Computed values

Crystal; Space group; Case; Theory; Result
ScPtZn2; Pmmn; (001) surface, ending in 2 Zn over Pt; r²SCAN; vacuum work function 4.36 eV
(101)-oriented CoFe7 surface; P4/mmm; top layer a half layer of Fe, then 2 Fe and FeCo; r²SCAN; vacuum work function 3.88 eV
Be2TeSe; I-42d; Ni on Be's site; r²SCAN with HSE06 band edges; "(1+/0) CTL above the VBM 0.19 eV; (1+/0) CTL below the CBM 2.76 eV; (0/1-) CTL above the VBM 1.73 eV; (0/1-) CTL below the CBM 1.23 eV"
sulvanite-type Cu3VTe4; P-43m; interstitial H; r²SCAN+rVV10 with HSE06 band edges; "(1+/0) CTL above the VBM 0.56 eV; (1+/0) CTL below the CBM 0.54 eV; (0/1-) CTL above the VBM 0.61 eV; (0/1-) CTL below the CBM 0.48 eV"
(0001)-oriented W3Te2Se4 surface; P-6m2; top layer Se, then W, Se and Te, from the bulk band edges; r²SCAN+rVV10; electron affinity χ 4.03 eV
Ni3O8; R-3; neutral missing O atom, O-rich chemical potential, lattice site 6c, frac. coords. [0, 0, 0.09]; r²SCAN+U; "formation energy of the unrelaxed defect 1.63 eV; Δμ_tot 0.0 Bohr magnetons"
6H-carborundum; -; missing C atom, Wyck. 2b, frac. coords. 1/3 2/3 0.04; r²SCAN with HSE06 band edges; "zero-phonon line for hole capture in charge state +1 1.69 eV; dFC (hole capture, initial charge state +1) 0.62 eV; mean phonon energy ħω for hole capture at q = +1 61 meV; Huang–Rhys factor S (lower bound, hole capture, q = +1) 10.3; classical nonradiative hole-trapping barrier (defect charge +1 before capture) 0.46 eV; PL band maximum ħω_max for radiative capture of a VBM hole in charge state +1 1.06 eV"
Ba4FeTaO8; Cmmm; (041) surface, ending in BaO over half a plane of Fe and 2 O, from the bulk band edges; r²SCAN+U; electron affinity χ 1.13 eV